rev-vdW-DF2 predicts that a neutral Pt-on-Si antisite (next to 3 Ir, 1 Pt and 5 Zr) in Zr2IrPtSi2 (space group Pmn21) (24-atom cell) has a DOS near E_F (about ±0.4 eV) of 0.528 states/eV per atom.
mBEEF gives the (010) surface of CsPdBr3 (space group C2/m) (10.7 Å film) a calculated electronic band gap of 1.99 eV.
TM gives zinc on the zirconium site in OZr3 (space group P6_322, #182) (sublattice concentration 1/18) a DOS near E_F (about ±0.4 eV) of 0.676 states/eV per atom.
DFT-PBEsol gives the (10-10) surface plane of MgSn5 (space group P-62m, #189) (film thickness 19.7 Å) a DOS near E_F (about ±0.2 eV) of 0.521 states/eV per atom.
DFT-PBEsol predicts that a neutral Ru vacancy in TaRuCoZn (space group F-43m) (32-atom cell, from the pure elements) has a formation enthalpy of 1.71 eV.
hybrid DFT (HSE06) gives neutral antisite zirconium on the bismuth sublattice in AlBi2Hf3Zr3 (space group P-62m, #189) (periodic cell with 27 atoms) a DOS near E_F (about ±0.4 eV) of 0.433 states/eV per atom.
DFT-PBEsol gives BiIrSe (space group P2_1/c, #14) a DOS near E_F (about ±0.4 eV) of 0.180 states/eV per atom.
DFT-PBEsol predicts that the (11-20) surface of InAlSe2 (space group R3m) (9.3 Å film) has a VBM depth below vacuum of 4.85 eV.
v2-sregTM predicts that Bi2Hg (space group P-3m1, #164) (remark: doubtful) has an average v_F of 6.638 10⁵ m/s.
hybrid DFT (HSE06) predicts that Cr2MnSe4 (space group P-1, #2) has a calculated maximum gap around the Fermi energy of 1.197 eV, a calculated energy of the lowest unoccupied state relative to the highest occupied state of 1.197 eV and a maximum atom-resolved spin moment of 4.388 μ_B.
DFT-PBEsol gives the (10-10) surface plane of In6PtSr2 (space group P-3m1, #164) (film thickness 17.1 Å) a calculated electronic band gap of 0.00 eV.
DFT (r2SCAN) predicts that Ni3WZn2 (space group P4/mmm, #123) has a lattice parameter a of 2.669 Å, a unit cell dimension c of 10.17 Å, a density of 11.24 g/cm^3, an average nearest-neighbor distance of 2.517 Å and a shortest interatomic distance d_min of 2.488 Å.
r2SCAN+rVV10 predicts that cobalt on the zinc site in ilmenite zinc tin trioxide (sublattice concentration 1/8) has an energy of substitution of 1.07 eV.
SevenNet-0 (machine-learned potential) gives Cd2HgO3 (space group Imm2) a bulk modulus B of 83 GPa.
hybrid DFT (HSE06) predicts that the (10-10) surface plane of AgCu2Pd3 (space group P-3m1, #164) (film thickness 4.7 Å) has a calculated electronic band gap of 0.00 eV.
DFT (r2SCAN) predicts that the (100) surface plane of cupric molybdate (space group Cmcm, #63) (film thickness 8.4 Å) (remark: doubtful) has a magnetic moment of 0.14 μB per atom.